compound  symmetry  system  method  result  measured
Nb12Fe12GeSi23  #6  spin-paired calculation  r²SCAN  density 6.64 g/cm³; cohesive energy 5.55 eV/atom; states at Fermi level 0.559 per eV per atom  -
Magnéli phase Ti6O11  #2  -  r²SCAN  density 4.30 g/cm³; energy above competing phases 0 meV/atom; cohesive energy 6.78 eV/atom; states at Fermi level 0.23 per eV per atom  cohesive energy = 6.5652 eV per atom (0 K)
Na5TlF8  #82  -  r2SCAN+rVV10  density 4.82 g/cm³; energy above competing phases 15 meV/atom; cohesive energy 3.81 eV/atom  -
Zr5Pt3  P63/mcm  -  r²SCAN  density 10.87 g/cm³; energy above competing phases 17 meV/atom; cohesive energy 6.58 eV/atom; states at Fermi level 0.97 per eV per atom  -
Sr3Bi2O  #63  -  r²SCAN  density 6.20 g/cm³; energy above competing phases 35 meV/atom; cohesive energy 3.77 eV/atom; states at Fermi level 0.15 per eV per atom  -
α-Dy  -  -  r²SCAN  density 8.36 g/cm³; states at Fermi level 0.867 per eV per atom  density = 8.55 g/cm³ (hcp, 293 K)
Ta2MoIr  #225  -  r²SCAN  density 16.62 g/cm³; energy above competing phases 31 meV/atom; cohesive energy 7.57 eV/atom; states at Fermi level 0.69 per eV per atom  -
CaAl4S7  #31  -  r²SCAN  density 2.15 g/cm³; energy above competing phases 53 meV/atom; cohesive energy 4.52 eV/atom  -
ZnSc3N2  #194  -  r²SCAN  density 4.42 g/cm³; energy above competing phases 97 meV/atom; cohesive energy 5.35 eV/atom; states at Fermi level 0.50 per eV per atom  -
SrInP  #62  -  r²SCAN  density 4.66 g/cm³; energy above competing phases 21 meV/atom; cohesive energy 3.43 eV/atom; states at Fermi level 0.08 per eV per atom  -
tetragonal Zn3P2  -  spin-paired calculation  r²SCAN  density 4.69 g/cm³; cohesive energy 2.51 eV/atom  Zn3P2 (tetragonal, P42/nmc): density = 4.55 g/cm³ (286 K)
Mn2Fe21B6  Fm-3m  -  r²SCAN  density 7.35 g/cm³; energy above competing phases 52 meV/atom; cohesive energy 5.00 eV/atom; states at Fermi level 0.69 per eV per atom  -
Ba2W2N5  #14  -  r²SCAN  density 6.34 g/cm³; energy above competing phases 17 meV/atom; cohesive energy 5.79 eV/atom; states at Fermi level 0.22 per eV per atom  -
Mn3CoP4  Pm  -  r²SCAN  density 5.97 g/cm³; energy above competing phases 25 meV/atom; cohesive energy 4.04 eV/atom; states at Fermi level 0.23 per eV per atom  -
NaLaNi  #63  -  r²SCAN  density 4.16 g/cm³; energy above competing phases 48 meV/atom; cohesive energy 3.35 eV/atom; states at Fermi level 0.59 per eV per atom  -
Nd2TeS2  #164  -  r²SCAN  density 5.47 g/cm³; energy above competing phases -15 meV/atom  -
VS2I2  P-1  -  r²SCAN  density 4.17 g/cm³; energy above competing phases 55 meV/atom; cohesive energy 3.22 eV/atom  -
FeNbSe3  #11  -  r2SCAN+rVV10  density 5.83 g/cm³; energy above competing phases 37 meV/atom; cohesive energy 4.69 eV/atom; states at Fermi level 0.15 per eV per atom  -
μ-Ta7Fe6  -  -  r²SCAN  density 13.80 g/cm³; energy above competing phases -6 meV/atom; cohesive energy 6.53 eV/atom; states at Fermi level 0.72 per eV per atom  -
RaMo(AsO4)2  #12  -  r2SCAN+U  density 5.31 g/cm³; energy above competing phases -13 meV/atom  -
MgHg2Cd2Te5  #8  -  r2SCAN+rVV10  density 6.22 g/cm³; energy above competing phases 7 meV/atom; cohesive energy 2.32 eV/atom  -
MgSiAsP  I212121  -  r2SCAN+rVV10  density 3.01 g/cm³; energy above competing phases 4 meV/atom; cohesive energy 3.77 eV/atom  -
CrGe53  #216  -  r²SCAN  density 5.24 g/cm³; energy above competing phases 34 meV/atom; cohesive energy 3.84 eV/atom; states at Fermi level 0.00 per eV per atom  -
orthorhombic YAlO3  -  -  r²SCAN  density 5.35 g/cm³; energy above competing phases -1 meV/atom; cohesive energy 6.88 eV/atom  density = 5.35 g/cm³ (perovskite, from unit-cell volume)